Calculated properties

DFT-PBE gives ordered Li2Sn0.5Si0.5P2 (Amm2) a near-Fermi-level density of states (DOS, window half-width ≈ 0.2 eV) of 0.215 states/eV per atom.
DFT-PBEsol predicts that L12 Fe3Ni (uniaxial strain ε = -0.5% along [001]) has a near-Fermi-level density of states (DOS, window half-width ≈ 0.2 eV) of 1.417 states/eV per atom, a mean Fermi speed of 2.589 10⁵ m/s, a spin polarisation near the Fermi level of 16.48 %, a maximum local spin moment of 1.812 μ_B, a strain-induced change in total energy of 0.120 meV per atom and a uniaxial stress (tension positive) of -0.662 GPa.
DFT (LDA) gives TaTiC2 (P4/mmm) (+2.4% uniaxial strain along [100]) a near-Fermi-level density of states (DOS, window half-width ≈ 0.2 eV) of 0.302 states/eV per atom and a mean Fermi speed of 6.840 10⁵ m/s.
DFT (r2SCAN) predicts that K2WCl6 (Fm-3m) ((001) in-plane biaxial strain of -1%) has a near-Fermi-level density of states (DOS, window half-width ≈ 0.2 eV) of 1.137 states/eV per atom, a strain-induced change in total energy of 0.556 meV per atom and an average in-plane normal stress (+ tensile, − compressive) of -0.272 GPa.
DFT-PBEsol predicts that HfNb2N3 (P-3m1) has a near-Fermi-level density of states (DOS, window half-width ≈ 0.2 eV) of 0.415 states/eV per atom.
rSCAN gives Ti4C3N (R-3m) ((0001) in-plane biaxial strain of +1.5%) a near-Fermi-level density of states (DOS, window half-width ≈ 0.2 eV) of 0.189 states/eV per atom.
DFT-PBE predicts that Na2ZrWS4 (P-6m2) ((11-20) in-plane biaxial strain of +1%) has a near-Fermi-level density of states (DOS, window half-width ≈ 0.2 eV) of 0.718 states/eV per atom, a strain-induced change in total energy of 0.595 meV per atom and an average in-plane normal stress (+ tensile, − compressive) of 0.793 GPa.
AM05 gives Mg3B5C (Amm2) a near-Fermi-level density of states (DOS, window half-width ≈ 0.2 eV) of 0.156 states/eV per atom.
LDA (VWN) predicts that ordered Hf0.75Zr0.25N (Imm2) (uniaxial strain ε = +2% along [010]) has a near-Fermi-level density of states (DOS, window half-width ≈ 0.2 eV) of 0.275 states/eV per atom.
DFT-PBEsol predicts that Ru3Ir (P-3m1) ((11-20) in-plane biaxial strain of -2%) has a near-Fermi-level density of states (DOS, window half-width ≈ 0.2 eV) of 0.775 states/eV per atom, a strain-induced change in total energy of 27.20 meV per atom and an average in-plane normal stress (+ tensile, − compressive) of -16.21 GPa.
vdW-DF-cx predicts that Heusler MoCo2Si has a near-Fermi-level density of states (DOS, window half-width ≈ 0.2 eV) of 1.689 states/eV per atom, a mean Fermi speed of 1.768 10⁵ m/s, a spin polarisation near the Fermi level of -40.34 % and a maximum local spin moment of 0.619 μ_B.
DFT-PBEsol predicts that YRu2Si2 (I4/mmm) (under 12 GPa pressure) has a near-Fermi-level density of states (DOS, window half-width ≈ 0.2 eV) of 0.498 states/eV per atom.
DFT-PBEsol gives layered LiTiO2 (R-3m) a near-Fermi-level density of states (DOS, window half-width ≈ 0.2 eV) of 0.393 states/eV per atom and a mean Fermi speed of 3.894 10⁵ m/s.
rev-vdW-DF2 gives TaB (Fm-3m) a near-Fermi-level density of states (DOS, window half-width ≈ 0.2 eV) of 0.185 states/eV per atom and a mean Fermi speed of 6.208 10⁵ m/s.
optB88-vdW predicts that Al2AsN (Cm) ((010) in-plane biaxial strain of +1%) has a near-Fermi-level density of states (DOS, window half-width ≈ 0.2 eV) of 0.049 states/eV per atom.
DFT (r2SCAN) gives B2 NbRu a near-Fermi-level density of states (DOS, window half-width ≈ 0.2 eV) of 1.472 states/eV per atom and a mean Fermi speed of 3.620 10⁵ m/s.
DFT-PBEsol predicts that cubic LaFeO3 (Pm-3m) has a near-Fermi-level density of states (DOS, window half-width ≈ 0.2 eV) of 0.481 states/eV per atom and a spin polarisation near the Fermi level of -62.82 %.
DFT-PBE predicts that TaWMoAs3 (P3m1) has a near-Fermi-level density of states (DOS, window half-width ≈ 0.2 eV) of 0.537 states/eV per atom.
AM05 predicts that CuIn4 (I4/mmm) (uniaxial strain ε = +3% along [001]) has a near-Fermi-level density of states (DOS, window half-width ≈ 0.2 eV) of 0.416 states/eV per atom.
DFT-PBEsol predicts that CaLaNi2S6 (Fm-3m) has a near-Fermi-level density of states (DOS, window half-width ≈ 0.2 eV) of 0.636 states/eV per atom.
DFT (LDA) gives Pd4AuAgSn4 (Pm) (sheared by +3% between the [100] and [010] axes) a near-Fermi-level density of states (DOS, window half-width ≈ 0.2 eV) of 0.343 states/eV per atom, a strain-induced change in total energy of 1.004 meV per atom and a shear stress component of 0.598 GPa.
DFT-PBE predicts that Ta2Si3C5 (P3m1) has a near-Fermi-level density of states (DOS, window half-width ≈ 0.2 eV) of 0.284 states/eV per atom.
DFT-PBEsol predicts that NiCu (Pmmn) ((001) in-plane biaxial strain of -0.75%) has a near-Fermi-level density of states (DOS, window half-width ≈ 0.2 eV) of 0.974 states/eV per atom, a mean Fermi speed of 2.299 10⁵ m/s, a spin polarisation near the Fermi level of -47.04 %, a maximum local spin moment of 0.316 μ_B, a strain-induced change in total energy of 1.427 meV per atom and an average in-plane normal stress (+ tensile, − compressive) of -2.428 GPa.
DFT (LDA) gives RuPd (Pm-3m) a near-Fermi-level density of states (DOS, window half-width ≈ 0.2 eV) of 1.103 states/eV per atom and a mean Fermi speed of 4.750 10⁵ m/s.